{"compound": "rhombohedral Al2O3(01-12) covered by hexagonal WC(11-20)", "method": "r2SCAN+rVV10", "remark": "this method failed a lab check: work of separation", "work of separation [J/m²]": 1.44}
{"compound": "orthorhombic Zn2SnO4(010) [spinel (110)] covered by cubic LaS(100)", "method": "r2SCAN+rVV10", "remark": "this method failed a lab check: work of separation", "work of separation [J/m²]": 3.31}
{"compound": "ScAg4 on c-BN(110)", "method": "r2SCAN", "interface energy [J/m²]": 3.03}
{"compound": "cubic CdTe(110) covered by monoclinic HfTe3(001)", "method": "r2SCAN+rVV10", "remark": "this method failed a lab check: work of separation", "work of separation [J/m²]": 0.23}
{"compound": "IrW/a-HfO2 interface", "method": "r2SCAN", "remark": "a learned potential made the glass", "work function of the parted electrode [eV]": 4.549, "unrelaxed work of separation [J/m²]": 3.048}
{"compound": "tetragonal Cs2HgO2(101) covered by tetragonal Bi2O2Se(103)", "method": "r2SCAN+rVV10", "work of separation [J/m²]": 0.62, "shortest distance across [Å]": 2.20, "interface dipole [eV]": 3.16}
{"compound": "Rh(001) on Ta-ended TaN(0001) (tungsten carbide structure)", "method": "r2SCAN+rVV10", "spacing [Å]": 2.12}
{"compound": "As in place of Si at the interface of NiSi2(001) on Si(001)", "system": "1.69×10¹⁴ per cm²", "method": "HSE06", "remark": "an idealized interface; the same calculation in r2SCAN failed its lab check", "segregation energy (from the interior of Si) [eV]": -0.31, "segregation energy (from the interior of NiSi2) [eV]": -0.66, "partition energy (inside NiSi2 less inside Si) [eV]": 0.36}
{"compound": "VPd3 on 4H-SiC(0001)", "method": "r2SCAN", "interface energy [J/m²]": 0.93}
{"compound": "a-Ta0.8Mg0.2O2.2/GaN insulator-semiconductor interface", "method": "r2SCAN with hybrid band edges", "remark": "a learned potential made the glass", "hole barrier [eV]": 1.247}
{"compound": "junction between MgS and Zn0.8125Mg0.1875S0.1875Se0.8125 grown on GaAs(001)", "method": "HSE06+SOC", "electron barrier from the first layer into the second [eV]": -0.489, "hole barrier from the first layer into the second [eV]": -1.432, "theoretical first layer's gap [eV]": 4.534, "theoretical second layer's gap [eV]": 2.613}
{"compound": "1L antimonene on an IrO2(110) electrode", "method": "r2SCAN+rVV10 with HSE06 band edges", "remark": "the sheet didn't stay whole; this method failed a lab check: a barrier's change between two contacts, against spectra", "electron barrier [eV]": 0.823, "hole barrier [eV]": 0.646}
{"compound": "Zn(0001)/molybdenum disilicide-structured WSi2(101) stack", "method": "r2SCAN+rVV10", "work of separation [J/m²]": 1.60, "work of adhesion (at most twice the metal's surface energy) [J/m²]": 1.15, "contact angle [degrees]": 0, "spacing [Å]": 1.84}
{"compound": "orthorhombic Ca2SnO4(010) covered by cubic VTc(110)", "method": "r2SCAN+rVV10", "remark": "this method failed a lab check: work of separation", "work of separation [J/m²]": 3.53}
{"compound": "junction between InP and In0.875Al0.125As0.4375P0.5625 grown on InP(001)", "method": "HSE06+SOC", "electron barrier from the first layer into the second [eV]": -0.033, "hole barrier from the first layer into the second [eV]": -0.186, "theoretical first layer's gap [eV]": 1.384, "theoretical second layer's gap [eV]": 1.165}
{"compound": "Au(111)/monazite-structured LaPO4(001) stack", "method": "r2SCAN+rVV10", "remark": "this method failed a lab check: a work of adhesion's change between two substrates", "work of separation [J/m²]": 0.56, "work of adhesion (at most twice the metal's surface energy) [J/m²]": 0.56, "contact angle [degrees]": 123}